First-principles data

With PBE+D3(BJ), we obtain for TiF2Br2 (No. 65) (ε_biax = +1% in the (010) plane) a cell length a of 3.949 Å, a b lattice parameter of 15.98 Å, a c of 3.944 Å, a mass density of 3.277 g/cc, a mean nearest-neighbour (NN) spacing of 2.144 Å and a shortest center-to-vertex distance in the Br coordination polyhedron of 2.401 Å. With GGA-PBEsol, we obtain for Cu3Se2Te (No. 156) (ε_biax = +2% in the (0001) plane) a cell length a of 4.040 Å, a c of 17.70 Å, a mass density of 6.321 g/cc, a mean nearest-neighbour (NN) spacing of 2.442 Å, a shortest center-to-vertex distance in the Te coordination polyhedron of 2.516 Å and a d_max from Te to its first coordination shell of 2.635 Å.